{"compound": "orthorhombic ZrRhPdAu intermetallic", "space_group": "Pmmm, No. 47", "method": "PET-MAD-S 1.6 (machine-learned potential)", "E_f [eV/atom]": -0.73}
{"compound": "InGa5As6", "space_group": "P31m", "method": "DFT (PBEsol)", "E_f [eV/atom]": -0.28}
{"compound": "hexagonal CaRh₃SiGe", "space_group": "P6̄m2, No. 187", "method": "DFT-LDA", "E_f [eV/atom]": -0.83}
{"compound": "monoclinic BiSbGeO₅", "space_group": "Cm, No. 8", "method": "r2SCAN+D3(BJ)", "remark": "doubtful: it includes the strain energy of another functional's geometry", "E_f [eV/atom]": -1.55}
{"compound": "orthorhombic Sc₃Sb₂S", "space_group": "Immm, No. 71", "method": "r2SCAN meta-GGA", "E_f [eV/atom]": -1.42}
{"compound": "rhombohedral tantalum tungsten titanium carbide TaWTi₂C₄", "space_group": "R3m, No. 160", "method": "HSE06 hybrid DFT", "E_f [eV/atom]": -0.68}
{"compound": "SbSeO", "space_group": "I4/mmm", "method": "MACE-MPA-0 (machine-learned potential)", "E_f [eV/atom]": -0.77}
{"compound": "Ca3SnPb2Te6", "space_group": "C2/m", "method": "r2SCAN-L", "E_f [eV/atom]": -1.13}
{"compound": "orthorhombic tungsten chromium silicide W₂Cr₃Si", "space_group": "Amm2, No. 38", "method": "AM05", "remark": "doubtful: it includes the strain energy of another functional's geometry", "E_f [eV/atom]": -0.06}
{"compound": "orthorhombic potassium zirconium oxide K₂ZrO₃", "space_group": "Cmmm, No. 65", "method": "DFT (PBEsol)", "E_f [eV/atom]": -2.37}
{"compound": "KLi2LaP2", "space_group": "P-3m1", "method": "PET-OMat-S+D3(BJ) (machine-learned potential)", "E_f [eV/atom]": -0.94}
{"compound": "tetragonal PbSi₆C", "space_group": "P4̄2m, No. 111", "method": "MACE-MPA-0 (machine-learned potential)", "remark": "doubtful: it relaxed to a cell whose proportions differ from the given one's by over 8%", "E_f [eV/atom]": 0.33}
{"compound": "monoclinic potassium silver cadmium sulfide KAgCdS₂", "space_group": "P2/c, No. 13", "method": "MACE-MPA-0 (machine-learned potential)", "E_f [eV/atom]": -0.68}
{"compound": "cubic Ba₄Te₃S", "space_group": "Pm3̄m, No. 221", "method": "r2SCAN+D3(BJ)", "E_f [eV/atom]": -2.16}
{"compound": "tetragonal Ga₄PAs₂Sb", "space_group": "P4̄m2, No. 115", "method": "HSE06 hybrid DFT", "E_f [eV/atom]": -0.39}
{"compound": "In5PSb4", "space_group": "R3m", "method": "MACE-MPA-0 (machine-learned potential)", "E_f [eV/atom]": -0.11}